Compound & Space group & Case & Theory & Remark & Result \\
\hline
Hf$_2$VCN$_2$ & Imm2 & biaxially strained by -4.5% in the (010) plane, cell otherwise fixed & DFT (PBEsol) & not the ground state; doubtful & density of states within about 0.2 eV of the Fermi energy 0.446 states/eV per atom; E$_{strain}$ 110.8 meV/atom; average in-plane normal stress (+ tensile, − compressive) -41.50 GPa \\
SbNbH8 & Cmmm & - & optB88-vdW & - & density of states within about 0.2 eV of the Fermi energy 0.366 states/eV per atom \\
Sr$_2$TiNbO$_6$ & P4/mmm & - & PBEsol+U & - & density of states within about 0.2 eV of the Fermi energy 0.216 states/eV per atom \\
YCI & - & isolated sheet & revPBE & - & density of states within about 0.2 eV of the Fermi energy 0.291 states/eV per atom \\